DFT results

monoclinic (P21/c) ZrO2 with Lu on 12.5% of the cation sites and Ta on 12.5% of the cation sites, stress-free, one quasi-random Zr24Lu4Ta4O64 cell by r²SCAN+rVV10 => β angle 99.0 deg, cell volume normalized per cation site 34.88 Å³